At the DFT-PBEsol level, SrMgPt2Si2 (space group P-3m1) shows an E_form of -0.86 eV per atom.
According to optB88-vdW, GeC (space group R3m) (remark: doubtful: it includes the strain energy of another functional's geometry) has an E_form of 0.37 eV per atom.
According to mBEEF, Bi8SeS5 (space group C2/m) (remark: doubtful: it includes the strain energy of another functional's geometry) has an E_form of -0.17 eV per atom.
At the MACE-MPA-0 (machine-learned potential) level, Cd2GeSe4 (space group Ama2) shows an E_form of -0.39 eV per atom.